Calculated properties

We ran GGA-PBEsol on Br1 F2 Rb1 (space group #194) and found that its computed band gap is 2.79 eV.
When Cu1 S3 Sn1 Y1 (space group #11) is calculated with GGA-PBEsol (remark: without LO-TO splitting), the highest zone-center phonon frequency is 302 cm⁻¹.
When Ag1 Ti2 (space group #139) is calculated with r²SCAN, the density of states within about 0.2 eV of the Fermi level is 0.590 states/eV per atom, the mean Fermi velocity is 3.686 10⁵ m/s, the Drude plasma energy (mean over directions) is 3.925 eV, the Drude plasma energy (in the basal plane) is 3.635 eV, the Drude plasma energy (along c) is 4.448 eV and the resistivity times mean free path, ρλ (mean over directions) is 15.04 10⁻¹⁶ Ω m².
When CsIrS2 (space group R-3m) is calculated with r²SCAN, the mean electron effective mass is 0.41 electron masses.
We ran r²SCAN on MgGeN₂ (magnesium germanium nitride) (space group #122) (P = 3 GPa) and found that its change in volume is -1.746 %.
When Al1 Ca1 Zn2 (space group #166) is calculated with r²SCAN, the density is 3.947 g/cm³, the mean distance to the nearest neighbour is 2.715 Å, the lattice constant a is 4.306 Å, the lattice constant c is 15.55 Å and the mean distance from the Zn site to its 7 nearest neighbours is 2.740 Å.
When Ag1 Au1 Sn1 (space group #107) is calculated with PET-MAD-S 1.6 (machine-learned potential) (remark: without LO-TO splitting), the highest zone-center phonon frequency is 152 cm⁻¹.
We ran r²SCAN on Sn1 Zn1 Zr6 (space group #200) and found that its computed band gap is 0.00 eV.
We ran r2SCAN+D3(BJ) on Ag2 F5 O1 Sb1 (space group #44) and found that its mean electron effective mass is 0.54 electron masses.
When Ga1 Sb1 Sn1 (space group #164) is calculated with LDA, the bulk modulus is 50 GPa.
We ran MS2 on In1 O1 Y3 (space group #221) (using the Y₃AlO cell parameters) and found that its density of states within about 0.2 eV of the Fermi level is 0.554 states/eV per atom.
When Nb2 Ta2 Zr1 (space group #12) is calculated with PET-OMAD-S (machine-learned potential), the formation energy is 0.05 eV per atom.
We ran r2SCAN+D3(BJ)-ATM on Lu4 N2 O3 (space group #12) (remark: doubtful: it includes the strain energy of another functional's geometry) and found that its formation energy is -2.87 eV per atom.
When S1 Se1 Ti3 (space group #63) is calculated with GGA-PBEsol (remark: without LO-TO splitting), the highest zone-center phonon frequency is 365 cm⁻¹.
When Au2 Ba1 Hf1 S1 Se3 (space group #1) is calculated with r²SCAN, the static dielectric constant is 12.7.
When At3 Ca5 P3 Sr1 (space group #8) (P = 3 GPa) is calculated with r²SCAN, the lattice constant a is 7.416 Å, the lattice constant b is 12.85 Å, the lattice constant c is 7.831 Å, the density is 4.743 g/cm³, the mean distance to the nearest neighbour is 2.947 Å and the shortest distance from P to its first shell of neighbours is 2.797 Å.